Computed values

Within BEEF-vdW on rescaled rev-vdW-DF2 geometries, I in place of one Ta atom 4.6 Å below the Ta(110) surface (remark: the same calculation in rev-vdW-DF2 missed its lab check on pure metals) is found to have an E<sub>sub</sub> (I from HI(g) − ½H<sub>2</sub>(g), Ta to Ta(s)) of 2.08 eV.